In-Ga-Zn oxide (amorphous, 1:4:1 metal atomic ratio), O atom (bonded to 3 Ga; 3.45 Å from the defect) at interstitial H (charge +1; as a hydroxyl; nearest metals Ga at 2.5 Å, Ga at 2.5 Å, Ga at 2.8 Å, Ga at 2.8 Å and In at 3.0 Å) by r2SCAN (remark: not checked against measurements; a learned potential made the glass; without the cell's charged background, about 0.2 eV higher per unit of positive charge; with the core hole its sign may differ) -> O 1s XPS binding energy shift (initial-state approximation) referenced to the mean of all O sites in the defect-free film 0.03 eV, initial-state ΔBE(O 1s) vs. the same atom without the defect 0.05 eV
In-Ga-Zn oxide (amorphous, 2:1:2 metal atomic ratio), O atom (bonded to 3 In; 3.60 Å from the defect) at two interstitial H from a split H2 (charge 0; as one H on metal and a hydroxyl; the metals nearest to either H are Zn at 1.6 Å, In at 2.7 Å, In at 2.8 Å, Zn at 2.8 Å and In at 3.1 Å) by r2SCAN (remark: not checked against measurements; a learned potential made the glass; with the core hole its sign may differ) -> O 1s XPS binding energy shift (initial-state approximation) referenced to the mean of all O sites in the defect-free film -0.60 eV, initial-state ΔBE(O 1s) vs. the same atom without the defect -0.01 eV
amorphous gallium zinc oxide with an atomic Ga:Zn ratio of 1:1, O atom (bonded to 1 Ga and 2 Zn; 3.38 Å from the defect) at interstitial H (charge -1; as a hydroxyl; nearest metals Zn at 2.2 Å, Zn at 2.4 Å, Ga at 2.5 Å, Ga at 3.0 Å and Ga at 3.0 Å) by r2SCAN (remark: not checked against measurements; a learned potential made the glass; metals trap two of the electrons; includes a lasting rearrangement of the glass; without the cell's charged background, about 0.2 eV higher per unit of positive charge; with the core hole its sign may differ) -> O 1s XPS binding energy shift (initial-state approximation) referenced to the mean of all O sites in the defect-free film 0.00 eV, initial-state ΔBE(O 1s) vs. the same atom without the defect -0.14 eV
amorphous gallium zinc oxide with an atomic Ga:Zn ratio of 1:2, O atom (bonded to 1 Ga and 2 Zn; 2.77 Å from the defect) at interstitial H (charge -1; as a hydroxyl; nearest metals Ga at 2.5 Å, Zn at 2.6 Å, Ga at 2.7 Å, Zn at 2.7 Å and Zn at 2.7 Å) by r2SCAN (remark: not checked against measurements; a learned potential made the glass; metals trap two of the electrons, and in HSE06 such forms are almost never as stable as charge +1; without the cell's charged background, about 0.2 eV higher per unit of positive charge; with the core hole its sign may differ) -> O 1s XPS binding energy shift (initial-state approximation) referenced to the mean of all O sites in the defect-free film -0.30 eV, initial-state ΔBE(O 1s) vs. the same atom without the defect -0.16 eV